## WOCl4 on the 0.25 ML fcc-O (2×2) precovered Ir(111) surface, coverage 0.98 × 10¹⁴ cm⁻², molecular state
rev-vdW-DF2 results
remark: not checked against measurements; partly dissociated, with a bond stretched by over 18%; at best metastable, as a reacted form is lower in r2SCAN+rVV10; a bond of the surface opens
E_slab+ads − E_slab − E_ads,free: -2.34 eV

## NF3 over fluorinated m-HfO2(001) (7.6 F_br per nm²), coverage 0.95 × 10¹⁴ cm⁻², molecular state
HSE06-D3//r²SCAN+rVV10 results
remark: not checked against measurements; one of several forms of this termination; the surface is metastable, as it has a lower form; at best metastable, as a reacted form is lower in r2SCAN+rVV10
E_slab+ads − E_slab − E_ads,free: -0.38 eV

## PH3 adsorbed on fluorinated bixbyite In2O3(111), with 3.4 bridging F per nm², coverage 0.56 per nm², intact
rev-vdW-DF2//r²SCAN+rVV10 results
remark: not checked against measurements
E_slab+ads − E_slab − E_ads,free: -0.73 eV

## AlCl3 on the bare Ge(111) (2×2) adatom–rest-atom surface, coverage 0.60 × 10¹⁴ cm⁻², molecular state
r²SCAN+rVV10 results
remark: this method missed its lab check; counts from the monomer, though the vapour can be largely dimers
E_slab+ads − E_slab − E_ads,free: -1.65 eV

## SiH4 on the Si0.5Ge0.5(100) surface bearing OH on Si and H on Ge of every dimer in the alternate-side configuration, coverage 0.82 × 10¹⁴ cm⁻², molecular state
rev-vdW-DF2//r²SCAN+rVV10 results
remark: not checked against measurements; one random arrangement of the alloy
E_slab+ads − E_slab − E_ads,free: -0.27 eV

## Ti(OiPr)4 adsorbed on bare Co(0001), coverage 0.68 × 10¹⁴ cm⁻², molecular state
vdW-DF2 results
remark: the same calculation in r2SCAN+rVV10 missed its lab check
E_slab+ads − E_slab − E_ads,free: -1.19 eV

## cyclo[CH(SiI3)CHCHCHCH]* on Ni/Si-terminated NiSi(111)
optB88-vdW//rev-vdW-DF2 results
remark: the same calculation in rev-vdW-DF2 missed its lab check
chemisorption or physisorption energy (negative if bound): -2.13 eV
E_f (vs. HI(g), SiH4(g), CH4(g), H2(g)): 1.58 eV

## adsorbed HNO3 on hydroxylated alpha-Al2O3(0001), 15.3 bridging OH/nm², coverage 0.73 × 10¹⁴ cm⁻², molecular state
r²SCAN+rVV10 results
remark: not checked against measurements
E_slab+ads − E_slab − E_ads,free: -1.04 eV

## Mo((CH3)3CN)2(N(CH3)2)2 adsorbed on Mo(110) precovered with 4.6 H per nm², in-plane cell area 1.75 nm²
RPBE//rev-vdW-DF2 results
remark: the same calculation in rev-vdW-DF2 missed its lab check on clean surfaces
chemisorption or physisorption energy (negative if bound): -0.33 eV
adsorption energy difference from the bare surface (positive if weaker): 0.11 eV

## CH3CHCH2* on Rh(111)
rev-vdW-DF2 results
remark: this method missed its lab check
chemisorption or physisorption energy (negative if bound): -1.27 eV
formation energy referenced to gas-phase CH4 and H2: 1.56 eV

## surface-bound WF3 on silicon-terminated tetragonal WSi2(112)
r²SCAN+rVV10//rev-vdW-DF2 results
remark: the same calculation in rev-vdW-DF2 missed its lab check; some starts fell apart, so it may be short-lived
chemisorption or physisorption energy (negative if bound): -4.08 eV
energy of formation from W(s), HF(g) and H2(g): -1.97 eV

## atomic O adsorbed on bare anatase TiO2(101), adsorbate surface density 0.86 × 10¹⁸ m⁻²
r²SCAN+rVV10 results
remark: not checked against measurements
E_slab+ads − E_slab − E_ads,free: -2.15 eV
adsorption energy referenced to half a gas-phase O2 molecule: 0.68 eV

## Mo(C6H6)2/Ru(0001), clean surface, coverage 0.99 × 10¹⁴ cm⁻², molecular state
rev-vdW-DF2 results
remark: the same calculation in r2SCAN+rVV10 missed its lab check; partly dissociated, with a bond stretched by over 18%; at best metastable, as a reacted form is lower in r2SCAN+rVV10
E_slab+ads − E_slab − E_ads,free: -2.92 eV

## CH3NCH2 on the Al/Ir-terminated (110) surface of IrAl
rev-vdW-DF2 results
remark: this method missed its lab check
chemisorption or physisorption energy (negative if bound): -1.66 eV
ΔE_f (vs. CH4(g), NH3(g), H2(g)): 1.44 eV

## HfBr3 on the Hf/N-terminated (100) surface of HfN
r²SCAN+rVV10//rev-vdW-DF2 results
remark: the same calculation in rev-vdW-DF2 missed its lab check
chemisorption or physisorption energy (negative if bound): -4.75 eV
energy of formation from Hf(s), HBr(g) and H2(g): -7.58 eV

## CH4 adsorbed on hydroxylated monoclinic ZrO2(-111), with 4.5 bridging OH per nm², coverage 0.75 per nm², intact
r²SCAN+rVV10 results
remark: not checked against measurements
E_slab+ads − E_slab − E_ads,free: -0.28 eV

## c-CH2CH2CH2CH2CHCH/W(110)
optB88-vdW//rev-vdW-DF2 results
remark: the same calculation in rev-vdW-DF2 missed its lab check
chemisorption or physisorption energy (negative if bound): -1.68 eV
formation energy referenced to gas-phase CH4 and H2: 3.53 eV

## α-quartz SiO2(0001) (9.7 geminal silanols per nm²) with adsorbed HI, coverage 0.70 × 10¹⁴ cm⁻², molecular state
HSE06-D3//r²SCAN+rVV10 results
remark: the same calculation in r2SCAN+rVV10 missed its lab check
E_slab+ads − E_slab − E_ads,free: -0.28 eV

## Ti(OMe)4 adsorbed on a free monolayer of MoS2, coverage 0.72 × 10¹⁴ cm⁻², molecular state
r²SCAN+rVV10 results
remark: not checked against measurements; counts from the monomer, though the vapour can be largely dimers
E_slab+ads − E_slab − E_ads,free: -0.63 eV

## HfCl4 adsorbed on β-Si3N4(0001) bearing 6.0 Si–H bonds and 6.0 NH groups per nm², coverage 0.67 × 10¹⁴ cm⁻², molecular state
ωB97M-V//r²SCAN+rVV10 results
remark: not checked against measurements
E_slab+ads − E_slab − E_ads,free: -0.74 eV

## MeOH adsorbed on a free monolayer of WS2, coverage 0.72 per nm², intact
RPBE-D3//r²SCAN+rVV10 results
remark: not checked against measurements
E_slab+ads − E_slab − E_ads,free: -0.22 eV

## AlEt3 adsorbed on bare Cu(111), coverage 1.14 per nm², intact
r²SCAN+rVV10 results
remark: this method missed its lab check; counts from the monomer, though the vapour can be largely dimers
E_slab+ads − E_slab − E_ads,free: -1.45 eV

## Al(C2H5)2(CH3) adsorbed on Al-terminated Al3Ta(110)
optB88-vdW//rev-vdW-DF2 results
remark: the same calculation in rev-vdW-DF2 missed its lab check
chemisorption or physisorption energy (negative if bound): -1.31 eV
energy of formation from Al(s), CH4(g) and H2(g): 2.10 eV

## atomic F adsorbate on the Si-terminated IrSi(011) slab (axis setting b < a < c)
optB88-vdW//rev-vdW-DF2 results
remark: the same calculation in rev-vdW-DF2 missed its lab check
chemisorption or physisorption energy (negative if bound): -5.48 eV
formation energy referenced to gas-phase HF and H2: -1.69 eV